First-principles data

With rev-vdW-DF2, we obtain for the SiH adlayer on the Ni/Si-terminated NiSi(010) surface (b < a < c) (in-plane cell area 1.16 nm²) (remark: lies above a mixture of thinner and denser layers in rev-vdW-DF2) a work function for an areal density of 3.5 adsorbates per nm² of 4.67 eV, an average Bader charge per adsorbate at a coverage of 3.5 nm⁻² of 0.12 e, a work function for an areal density of 8.7 adsorbates per nm² of 4.58 eV, an average Bader charge per adsorbate at a coverage of 8.7 nm⁻² of 0.16 e, a work function for an areal density of 10.4 adsorbates per nm² of 4.57 eV and an average Bader charge per adsorbate at a coverage of 10.4 nm⁻² of 0.14 e.
With r²SCAN+rVV10, we obtain for a pseudomorphic Re overlayer on Fe(100) (1 ML coverage) an electron work function of 4.88 eV, a shortest distance between the first layer and substrate Fe atoms of 2.47 Å, a Bader atomic charge averaged over the first layer of -0.20 e, a magnitude of the Hirshfeld spin moment per top-layer atom of 0.06 Bohr magnetons and a first moment of the top layer's d-projected DOS relative to E$_F$ of -0.85 eV.
Calculations on a layer of adsorbed SiF on Si-terminated C49 TiSi$_2$(021) (lattice parameters a < c < b) (in-plane cell area 1.36 nm²) with rev-vdW-DF2 yield a work function for an areal density of 11.1 adsorbates per nm² of 6.20 eV and an average Bader charge per adsorbate at a coverage of 11.1 nm⁻² of -0.10 e.
With r²SCAN+rVV10, we obtain for an inhibitor layer of FC6H4NH2 (bound by FC6H4NH2 → C6H5NF* + ½ H2) on clean (110) surface of tungsten (inhibitor coverage 0.7 nm⁻² (molecules), 1.48 nm² cell) a workfunction of 4.45 eV.
Calculations on the TiN(100) surface carrying 2.8 adsorbed hydrogen atoms per nm², with no adsorbates beforehand (surface area of 0.71 nm² per cell) with RPBE//r²SCAN+rVV10 yield an electron work function of 4.30 eV and a work function change upon surface modification of 1.66 eV.
With r²SCAN+rVV10, we obtain for a pseudomorphic V overlayer on Cu(111) (2 ML thick) an electron work function of 5.46 eV, a shortest distance between the first layer and substrate Cu atoms of 2.63 Å, a Bader atomic charge averaged over the first layer of 0.25 e, a magnitude of the Hirshfeld spin moment per top-layer atom of 0.00 Bohr magnetons and a first moment of the top layer's d-projected DOS relative to E$_F$ of 0.70 eV.
Calculations on SiH adlayer on Si-terminated Mo$_5$Si$_3$(110) (in-plane cell area 1.01 nm²) with rev-vdW-DF2 yield a work function for an areal density of 1.0 adsorbates per nm² of 4.75 eV, an average Bader charge per adsorbate at a coverage of 1.0 nm⁻² of -0.05 e, a work function for an areal density of 6.0 adsorbates per nm² of 4.57 eV, an average Bader charge per adsorbate at a coverage of 6.0 nm⁻² of -0.01 e, a work function for an areal density of 8.0 adsorbates per nm² of 4.58 eV and an average Bader charge per adsorbate at a coverage of 8.0 nm⁻² of -0.01 e.
With r²SCAN+rVV10, we obtain for the NiAl(110) surface carrying 1.1 adsorbed chlorine atoms per nm², with no adsorbates beforehand (surface area of 0.92 nm² per cell) (remark: this method missed its lab check on level shifts) an electron work function of 4.82 eV and a work function change upon surface modification of -0.06 eV.
With rev-vdW-DF2, we obtain for SiCl on Co(0001) (in-plane cell area 0.85 nm²) (remark: lies above a mixture of thinner and denser layers in rev-vdW-DF2) a work function for an areal density of 3.5 adsorbates per nm² of 5.16 eV and an average Bader charge per adsorbate at a coverage of 3.5 nm⁻² of 0.33 e.
With rev-vdW-DF2, we obtain for atomic carbon adsorbed as a layer on Hf/N-terminated HfN(100) (in-plane cell area 1.03 nm²) (remark: the program warned about an electronic state) a work function for an areal density of 1.0 adsorbates per nm² of 3.18 eV, an average Bader charge per adsorbate at a coverage of 1.0 nm⁻² of -0.72 e, a work function for an areal density of 3.9 adsorbates per nm² of 4.51 eV, an average Bader charge per adsorbate at a coverage of 3.9 nm⁻² of -0.80 e, a work function for an areal density of 5.8 adsorbates per nm² of 5.30 eV and an average Bader charge per adsorbate at a coverage of 5.8 nm⁻² of -0.80 e.
With rev-vdW-DF2, we obtain for Al(CH$_3$) on Ni(111) (in-plane cell area 0.85 nm²) (remark: the surface itself rearranges; at best metastable in rev-vdW-DF2) a work function for an areal density of 13.0 adsorbates per nm² of 3.84 eV and an average Bader charge per adsorbate at a coverage of 13.0 nm⁻² of 1.03 e.
Calculations on NH$_2$ on Mo(321) (in-plane cell area 1.11 nm²) with rev-vdW-DF2 yield a work function for an areal density of 12.6 adsorbates per nm² of 2.30 eV, an average Bader charge per adsorbate at a coverage of 12.6 nm⁻² of -0.54 e, a work function for an areal density of 16.2 adsorbates per nm² of 2.12 eV and an average Bader charge per adsorbate at a coverage of 16.2 nm⁻² of -0.54 e.